Simulation summary

formula, system, method, remark, attacked-B Bader charge [e], partial charge (Bader) on the leaving O [e]
borophosphosilicate glass with three B and two P to 14 Si (modelled as Si28B6P4O75), "reaction B-O + CH3OH → B-OCH3 + H-O of one molecule with one B-O bond, at one 1.35 Å bond picked as typical, with the attacked B bonded to 3 O, and the leaving O to 1 B and 1 Si at an angle of 149° to the bond, before the molecule comes", r2SCAN+rVV10, the glass is a bond-switching model, 2.44, -1.63
"BSG (Si30B8O72, B:Si = 4:15)", "reaction B-O + HCl → B-Cl + H-O of one molecule with one B-O bond, at one 1.37 Å bond picked for a low transition state, with the attacked B bonded to 3 O, and the leaving O to 1 B and 1 Si at an angle of 130° to the bond, before the molecule comes", r2SCAN+rVV10, the glass is a bond-switching model, 2.44, -1.63